Compound; Symmetry; Theory; Remark; Top optical phonon [cm-1]
hexagonal Sr₂NiAl₂Ga; P6̄m2, hexagonal; MACE-MPA-0 (machine-learned potential); without LO-TO splitting; 289